Nb₆C₃N (No. 146), V(Nb)× (site 1 of 2), 40 atoms per supercell, pure elements as reference
functional: LDA
remark: doubtful: it includes the strain energy of another functional's geometry
defect formation energy: 4.67 eV

Y₆In₂C (No. 225)
functional: r2SCAN
volume: 26.2 Å³ per atom

(101̄0)-oriented Au₅Sn surface (No. 155), 4.4 Å thin film
functional: r2SCAN
remark: doubtful
density of states within about 0.2 eV of the Fermi level: 0.272 states/eV per atom

Fe5Pt4Pd (P2/m)
functional: PBEsol
density of states within about 0.4 eV of the Fermi level: 0.763 states/eV per atom
spin polarisation near the Fermi level: -33.98 %
largest spin moment on one atom: 2.926 μB

Hf₄TaSe₁₀ (No. 164), Fᵢ×, supercell of 45 atoms
functional: r²SCAN+D3(BJ)
density of states within about 0.4 eV of the Fermi level: 0.218 states/eV per atom

Au₂ZnAt₄ (No. 111), In(Zn), on 1 of 4 sublattice sites
functional: PBEsol
substitution energy: 0.56 eV

CdAlCl₄ (No. 2), atomically thin sheet, 1 monolayer
functional: LDA
remark: doubtful
hole mass (harmonic mean over directions): 4.547 m_e

(112̄0)-oriented ScCu₄P₂ surface (No. 166), 5.9 Å thin film
functional: r²SCAN+rVV10
surface energy: 1.51 J/m²

CdHg₂ZnTe₄ (No. 160), V(Te)× (next to 4 Hg), 32 atoms per supercell, pure elements as reference
functional: PBEsol
defect formation energy: 1.67 eV

V₆Mo₅In (No. 71)
functional: SevenNet-l3i5 (machine-learned potential)
shear modulus (Hill average): 42.49 GPa
Young's modulus (Hill average): 120.4 GPa
highest zone-centre vibration of the computed cell: 266.7 cm⁻¹
Poisson's ratio (Hill average): 0.417
longitudinal speed of sound in a polycrystal: 5.995 km/s
transverse speed of sound in a polycrystal: 2.260 km/s

TlHgGaF₆ (No. 149)
functional: r²SCAN+rVV10+SOC
energy of formation: -2.24 eV per atom

Hf2Au3 (P4/nmm)
functional: TM
density of states within about 0.2 eV of the Fermi level: 0.360 states/eV per atom

BaGaAlS₄ (No. 125)
functional: SCAN+rVV10
energy of formation: -1.60 eV per atom

Rb₃Mn₂Br₇ (No. 139), V(Rb)× (12-fold site), supercell of 24 atoms
functional: r2SCAN
remark: not the ground state
net spin moment of the cell: 19 μB
largest spin moment on one atom: 4.491 μB

Pd2Si (P-62m), Mn substituting for Si (site 1 of 2), 5.56% Mn
functional: r2SCAN
density of states within about 0.4 eV of the Fermi level: 0.254 states/eV per atom
spin polarisation near the Fermi level: 2.43 %
net spin moment of the cell: 4.762 μB
largest spin moment on one atom: 4.239 μB

Y₂GeCl₂ (No. 166), atomically thin sheet, 1 monolayer
functional: HSE06+D3
calculated smallest direct gap: 1.113 eV

NbV₂Cr₂₁ (No. 12)
functional: MACE-MPA-0 (machine-learned potential)
shear modulus (Hill average): 108.5 GPa
Young's modulus (Hill average): 280.9 GPa
highest zone-centre vibration of the computed cell: 344.1 cm⁻¹
energy of mixing from VCr7 and NbCr7 in the P4/mmm structure: 1.959 meV/atom
Poisson's ratio (Hill average): 0.294
longitudinal speed of sound in a polycrystal: 7.154 km/s

Sn4Si4C5Ge3 (P1), Al substituting for Si (site 2 of 4), 1 in 8
functional: LDA
remark: doubtful: it includes the strain energy of another functional's geometry
substitution energy: -0.15 eV

In₃Al₂N₃As₂ (No. 8), V(Al)× (3-fold site), supercell of 30 atoms
functional: OFR2
density of states within about 0.4 eV of the Fermi level: 0.285 states/eV per atom

InGa₃Al₃As₇ (No. 160), Al(As)× (site 3 of 7), supercell of 42 atoms
functional: LDA
remark: doubtful: the moment doesn't fit the electron count, so bands are partly filled on this k-mesh
calculated gap between filled and empty levels: 0.000 eV

(110)-oriented Pd₂AuBi surface (No. 225), 9.3 Å thin film
functional: r²SCAN+SOC
remark: doubtful
density of states within about 0.2 eV of the Fermi level: 0.450 states/eV per atom

PbCd₃SnTe₅ (No. 8)
functional: PET-OMat-S (machine-learned potential)
highest zone-centre vibration of the computed cell: 120.2 cm⁻¹

HfTiV₈Si₆ (No. 5)
functional: r²SCAN+D3(BJ)-ATM
density of states within about 0.4 eV of the Fermi level: 0.728 states/eV per atom

(110)-oriented ScPt₂Si surface (No. 63), 10.3 Å thin film
functional: LDA
remark: doubtful: it includes the strain energy of another functional's geometry
surface energy: 2.24 J/m²